First-principles data

the learned potential PET-OMATPES, at its own relaxed structure and not DFT's gives MnCsTe2 (I-4m2) a volume of the structure optimised with an ML potential alone of 38.14 Å³ per atom, a formation energy ΔE_f predicted by a machine-learned interatomic potential (MLIP) for its own relaxed structure of -0.826 eV per atom and an energy above hull (E_hull) from relaxation with only a machine learning interatomic potential of 103 meV atom⁻¹.
r2SCAN gives LiMgMn2S4 (Pc) a volume per atom of 21.4 Å³ per atom.
HSE06 predicts that GeTe2 (I-42d) has a theoretical bandgap energy of 0.79 eV. Experiment gives GeTe2 (phase not stated) an optical gap of 0.7 eV (film, crystallised by annealing at 200 C, 100 nm thick, Tauc plot).
r2SCAN+U gives CrSmTeO6 (P-31c) a crystal density of 6.17 g/cc and an energy above the lowest-energy combination of other phases of -16 meV atom⁻¹.
PBE gives Fe4Ba3O8Br2 (R-3) a crystal density of 4.53 g/cc, an energy above the lowest-energy combination of other phases of -3 meV atom⁻¹ and a cohesion energy of 5.05 eV per atom.
PBE gives Dion–Jacobson layered perovskite NbTi2La2CsO10 a volume per atom of 15.2 Å³ per atom.
r2SCAN+U gives MgFeO2 (C2/m) a volume per atom of 9.9 Å³ per atom.
r2SCAN gives NbInF6 (R-3) a volume per atom of 18.9 Å³ per atom.